Computed values

DFT (PBEsol) predicts that Al2B4N5P in R3 has an elastic Debye temperature of 1020 K.